Computed values

Formula; System; Method; Remark; Result
gaseous ZnCl(NH2); name: amidochlorozinc; PBE0-D3(BJ)//ωB97X-D3(BJ); not checked against measurements; "ionisation energy (vertical) 9.64 eV; adiabatic IP 9.29 eV; adiabatic electron affinity 0.46 eV; VDE of the anion 1.64 eV"
gaseous YCl2; name: yttrium dichloride; PBE0-D3(BJ)//ωB97X-D3(BJ); not checked against measurements; "ionisation energy (vertical) 6.71 eV; adiabatic IP 6.57 eV; vertical first electron affinity 1.29 eV; adiabatic electron affinity 1.36 eV; VDE of the anion 1.53 eV"